DFT results

## triclinic MnV3Sb2(PO4)6 [#1]
r²SCAN+U results
mean Bader charge on manganese atoms: 1.61 e
mean Bader charge on vanadium atoms: 2.17 e
mean Bader charge on antimony atoms: 2.10 e
mean Bader charge on phosphorus atoms: 3.89 e
mean Bader charge on oxygen atoms: -1.48 e